r2SCAN on HSE06 geometries predicts that Si on Ge's site next to interstitial H in diamond-cubic Ge (Fd-3m) (at the measured lattice, charge 0, spin 1/2, about C3v symmetry, nucleus: Ge with 4 Ge at 2.43 to 2.45 Å, 6.65 Å from the atom with the most spin, mean of 3 alike) (remark: this charge is never the stable one; probably depends on the cell's size) has a N↑ − N↓ in the atom's Voronoi cell of 0.010 electrons.
PBEsol on HSE06 geometries predicts that the v_O–C_O center in orthorhombic HfO₂ (hafnium oxide) (Pca2₁) (charge +3, spin 1/2, on the O site with 3 Hf at a mean 2.10 Å and the O site with 4 Hf at a mean 2.18 Å, about C1 symmetry, nucleus: Hf with 6 O at 2.03 to 2.22 Å and 1 C at 2.32 Å, 2.32 Å from the atom with the most spin) (remark: the electron may be partly the host's own) has a N↑ − N↓ in the atom's Voronoi cell of 0.020 electrons.
PBEsol on HSE06 geometries predicts that the Hᵢ–Hf_La center in A-type lanthanum oxide (charge -1, spin 1/2, about Cs symmetry, nucleus: La with 7 O at 2.33 to 2.76 Å, 4.07 Å from the atom with the most spin, mean of 2 alike) (remark: a lower, rearranged state exists; the cell is far too small for this state) has a N↑ − N↓ in the atom's Voronoi cell of 0.006 electrons.
r2SCAN on HSE06 geometries gives Ni_C in cubic diamond (carbon) (charge +1, spin 1/2, about C2v symmetry, nucleus: C with 4 C at 1.47 to 1.55 Å, 2.59 Å from the atom with the most spin, mean of 2 alike) a N↑ − N↓ in the atom's Voronoi cell of 0.011 electrons.
hybrid DFT (HSE06) predicts that Al on Si's site in ZrSiO4 (I41/amd) (charge 0, spin 1/2, about Cs symmetry, nucleus: Zr with 8 O at 2.07 to 2.30 Å, 2.22 Å from the atom with the most spin) (remark: a lower, rearranged state exists) has a N↑ − N↓ in the atom's Voronoi cell of -0.010 electrons, a local s-channel spin population (PAW-sphere projection) of -0.002 electrons, an integrated p spin density inside the atomic PAW sphere of -0.001 electrons and a d-projected spin magnetization within the atom's PAW sphere of -0.008 electrons.
PBEsol on HSE06 geometries gives Zn on Si's site next to interstitial Cr in diamond cubic Si (Fd-3m) (charge 0, spin 2, about Cs symmetry, nucleus: Si with 4 Si at 2.33 to 2.42 Å and 1 Cr at 2.54 Å, 2.54 Å from the atom with the most spin, mean of 2 alike) a N↑ − N↓ in the atom's Voronoi cell of 0.099 electrons.
r2SCAN on HSE06 geometries gives Os_Si in 4H-silicon carbide (P6₃mc) (4H polytype, charge -1, spin 1/2, on the hexagonal site of Si, about Cs symmetry, nucleus: C with 3 Si at 1.83 to 1.84 Å and 1 Os at 2.06 Å, 2.06 Å from the atom with the most spin) a N↑ − N↓ in the atom's Voronoi cell of 0.061 electrons.
PBEsol on HSE06 geometries predicts that the Hf_Zr–C_O center in monoclinic zirconia (charge +3, spin 1/2, on the O site with 3 Zr at a mean 2.09 Å, about C1 symmetry, nucleus: Hf with 6 O at 2.03 to 2.30 Å and 1 C at 2.46 Å, part of the defect, 2.46 Å from the atom with the most spin) has a N↑ − N↓ in the atom's Voronoi cell of 0.054 electrons.
r2SCAN on HSE06 geometries predicts that Ca on Al's site next to Si on Al's site in wurtzite AlN (P63mc) (charge +1, spin 1/2, about C1 symmetry, nucleus: Si with 4 N at 1.72 to 1.79 Å, part of the defect, 5.26 Å from the atom with the most spin) has a N↑ − N↓ in the atom's Voronoi cell of 0.000 electrons.
PBEsol on HSE06 geometries gives Hg_Si in zinc-blende Si₀.₅Ge₀.₅ (F4̄3m) (an ordered alloy, charge -1, spin 1/2, about Cs symmetry, nucleus: Ge with 4 Si at 2.40 to 2.41 Å, 3.82 Å from the atom with the most spin, mean of 2 alike) (remark: sensitive to the k-mesh) a N↑ − N↓ in the atom's Voronoi cell of 0.029 electrons.
r2SCAN on HSE06 geometries gives Mo_Sn in rutile tin dioxide (P4₂/mnm) (charge 0, spin 1, about C2h symmetry, nucleus: Sn with 6 O at 2.05 to 2.07 Å, 3.72 Å from the atom with the most spin, mean of 2 alike) a N↑ − N↓ in the atom's Voronoi cell of 0.004 electrons.
PBEsol on HSE06 geometries gives Sc on Si's site in Si2N2O (Cmc21) (charge +1, spin 1, about C1 symmetry, nucleus: Si with 1 O at 1.59 Å and 3 N at 1.70 to 1.73 Å, 4.38 Å from the atom with the most spin) a N↑ − N↓ in the atom's Voronoi cell of -0.003 electrons.